Calculated properties

Zr6Al2P (P-62m) by HSE06 -> formation enthalpy -0.71 eV/atom